compound, symmetry, theory, maximum Pockels coefficient r_max [pm/V], max. electro-optic FOM (n³r) [pm/V], maximum electro-optic figure of merit n³r/ε (ε along the field) [pm/V]
2H-BaNiO3, P63/mmc, r2SCAN+U, 0.00, 0.00, 0.00